{"compound": "clean Cu(111)", "system": "C atom (bonded to 2 H, C and Si) of intact adsorbed Si(nPr)(OMe)3, coverage = 0.67/nm2", "method": "r2SCAN+rVV10", "d_C-H [Å]": 1.10, "bonded C–C distance [Å]": 1.54, "d_C-Si [Å]": 1.84, "perpendicular height above the outermost heavy atom of the adsorbate-free substrate [Å]": 4.3}
{"compound": "hydroxylated monoclinic HfO2(-111), with 2.3 terminal OH, 2.3 bridging OH and 2.3 H2O per nm²", "system": "C atom (in C2H3O2; bonded to 3 H and C) of reacted acetic acid (split into C2H3O2 (on Hf) and H (on O)), coverage 0.76 per nm²", "method": "r2SCAN+rVV10", "remark": "other products may be lower", "d_C-H [Å]": 1.09, "bonded C–C distance [Å]": 1.50, "perpendicular height above the outermost heavy atom of the adsorbate-free substrate [Å]": 2.4}
{"compound": "clean α-Al2O3(0001)", "system": "C atom (bonded to 3 H and Si; one of 3 alike) of intact adsorbed SiMe3(NMe2), coverage = 0.73/nm2", "method": "r2SCAN+rVV10", "d_C-H [Å]": 1.09, "d_C-Si [Å]": 1.86, "perpendicular height above the outermost heavy atom of the adsorbate-free substrate [Å]": 3.0}
{"compound": "p(2×2)-O/Ir(111) (0.25 ML, fcc hollow)", "system": "C atom (bonded to 3 H and Pt; 4.3 Å above the adsorbate-free surface's top heavy atom; one of 2 alike) of intact adsorbed Pt(MeCp)Me3, coverage = 0.98/nm2", "method": "r2SCAN+rVV10", "d_C-H [Å]": 1.09, "d_C-Pt [Å]": 2.05}